Calculations on orthorhombic CsErH2O3 (Cmc21) with r²SCAN yield a formation energy of -2.16 eV per atom.
With r2SCAN+D4, we obtain for SbNH2Cl8 (C2) an average volume per atom of 22.8 Å³ per atom.